Calculated properties

compound; symmetry; system; method; remark; ionization energy [eV]
(100) In3N2P surface; Imm2; thickness t = 7.4 Å; HSE06; -; 5.60
Cs3AuGe4; Pmmn; (001) surface, 12.2 Å film; PBEsol; -; 2.98
(11-20) GaBP2 surface; P3m1; thickness t = 8.7 Å; MS0; -; 5.38
(0001) bismuth sulfide surface; R-3c; thickness t = 6.2 Å; PBEsol+D3(BJ); -; 5.04
(001) SrGeSe3 surface; C2/m; thickness t = 14.1 Å; LDA; -; 4.96
(001) scheelite-type barium molybdate surface; I41/a; thickness t = 6.3 Å; v2-sregTM; -; 6.88
(100) Al2GaBN4 surface; I-4; thickness t = 10.6 Å; PBEsol+D3; doubtful: a missing or small moment may come from starting with too little spin, or none; 5.80
(110) GeSiC surface; I41md; thickness t = 7.1 Å; r²SCAN; -; 5.33
lead(II) oxide; P63mc; free-standing 2D crystal, layer count 4; HSE06; doubtful; 4.55
NpSeO5; P21/m; free-standing 2D crystal, 1-layer-thick film; HISS; -; 8.75
tungsten diselenide; -; free-standing 2D crystal; MS2; -; 5.28
Sn2CdPbS4; Pm; free-standing 2D crystal, 1-layer-thick film; LDA; doubtful; 3.90
(100) ordered PbSe0.5Te0.5 surface; Pmn21; thickness t = 6.8 Å; WC; -; 4.61
(100) Sn2Pb2SeTe3 surface; C2/m; thickness t = 14.5 Å; HSE06; -; 5.15
(010) HfTlS2F surface; P21/m; thickness t = 12.7 Å; LDA; -; 5.66
(11-20) InCaCsBr6 surface; P312; thickness t = 14.4 Å; r²SCAN; -; 6.92
MoCu2Se4; I-42m; free-standing 2D crystal, layer count 4; rVV10; -; 5.33
(10-10) BaKSb surface; P63/mmc; thickness t = 10.3 Å; mTASK; -; 2.69
WTe2; -; sheet; HISS+SOC; -; 4.66
(11-20) MoRbTeO6 surface; P312; thickness t = 10.7 Å; LDA; -; 7.29
(010) Al2GaP2Sb surface; Cm; thickness t = 6.0 Å; HSE06; -; 5.78
(001) Hf3Lu4O12 surface; P-1; thickness t = 12.4 Å; PBEsol; -; 5.79
(101) AuRbS2 surface; P4/mbm; thickness t = 14.5 Å; r²SCAN; -; 4.57
(11-20) InScSe2 surface; R3m; thickness t = 3.8 Å; r2SCAN+SOC; -; 5.70